Cu4Fe7In12TiO33 (P-6); r2SCAN+U; computed band-gap energy: 0.92 eV
wurtzite-derived CdGeN2; HSE06; computed band-gap energy: 2.31 eV